Crystal & Symmetry & Case & Theory & Result \\
\hline
monoclinic strontium magnesium oxide (Sr$_{5}$MgO$_{6}$) & C2/m & - & Hartree-Fock & calculated minimum direct band gap 13.18 eV \\
Hf$_{2}$AlC MAX phase & P6$_{3}$/mmc & - & OFR2 & cell volume per atom 16.3 Å3/atom \\
tetragonal NiAuSn intermetallic & I4/mmm & uniaxial strain ∥ [100]: +1.5%, transverse dimensions constant & r²SCAN & wavenumber of the lowest-lying optical phonon at the Brillouin zone centre (negative if imaginary) 48.25 cm-1 \\
Mg2HgZn2Se5 & I-4m2 & - & MN15-L & conduction-band effective mass 0.17 m_e \\